- KCrF6 (potassium chromium fluoride) in R-3: r²SCAN+U fit to orders, Monte Carlo Curie temperature by the fit to orders 1.0 K